Task: estimate the HSE06 ΔSCF on r2SCAN+rVV10 geometries result for a surface Hf atom (bonded to 5 O, and to O of the adsorbate; 1.1 Å below the adsorbate-free surface's top heavy atom) beside intact adsorbed EtCOOH on bare monoclinic HfO2(-111) (coverage 0.76 per nm²) (remark: its lab check passed, but had no case like this; its calibration, in a metal, may not carry over; at best metastable, as a reacted form is lower; a bond of the surface opens; less sure for a transition metal in a compound).
Answer: EB(Hf 4f7/2) (adsorbate-free surface E_vac = 0, calibrated to one experimental line) 21.45 eV

Q: What does RPBE ΔSCF on r2SCAN+rVV10 geometries give for a Hf atom (bonded to 4 N, and to N of the surface) of intact adsorbed Hf(NMe2)4 on distorted, bare (100) slab of cubic TaN (coverage = 0.65/nm2) (remark: its lab check passed, but had no case like this; the thin slab distorts; the surface is metastable, as it has a lower form; the slab is probably too thin, so it may be 0.4 eV off; its calibration, in a metal, may not carry over; less sure for a transition metal in a compound)?
A: The Hf 4f7/2 binding energy (referenced to the Fermi level, calibrated to one measured line) is 15.77 eV.

Q: What does PBEsol ΔSCF on r2SCAN+rVV10 geometries give for a Hf atom (in C4H12HfN2; bonded to 2 N, and to 3 O of the surface) of the adsorbed product of the step O-H* + O-Hf(NMe2)3* → (O)2Hf(NMe2)2* + HNMe2 (earlier: Hf(NMe2)4 binds at O-H and loses NMe2 as HNMe2) on amorphous InGaZnO4 with 6.9 OH per nm² (coverage 0.86 per nm²) (remark: its lab check passed, but had no case like this; one small patch, and a learned potential made the glass; the surface is metastable, as it has a lower form; its calibration, in a metal, may not carry over; the product may have lower forms; less sure for a transition metal in a compound)?
A: The EB(Hf 4f7/2) (adsorbate-free surface E_vac = 0, calibrated to one experimental line) is 19.76 eV.

Q: What does r2SCAN ΔSCF on r2SCAN+rVV10 geometries give for a Hf atom (bonded to 4 Cl, and to 2 O of the surface) of intact adsorbed HfCl4 on α-cristobalite SiO₂(101) surface with 4.9 OCH₃ groups per nm² (coverage = 0.61/nm2) (remark: its lab check passed, but had no case like this; its calibration, in a metal, may not carry over; less sure for a transition metal in a compound)?
A: The EB(Hf 4f7/2) (adsorbate-free surface E_vac = 0, calibrated to one experimental line) is 22.03 eV.

Q: What does r2SCAN ΔSCF on r2SCAN+rVV10 geometries give for a Hf atom (in C12H27HfO3; bonded to 3 O, and to 2 O of the surface) of reacted Hf(OtBu)4 (split into C12H27HfO3 (on O) and C4H9O (on Mo)) on p(2×1)-O/Mo(110) (0.5 ML, threefold hollow) (coverage = 0.55/nm2) (remark: its lab check passed, but had no case like this; its calibration, in a metal, may not carry over; other products may be lower; less sure for a transition metal in a compound)?
A: The Hf 4f7/2 binding energy (referenced to the Fermi level, calibrated to one measured line) is 15.95 eV.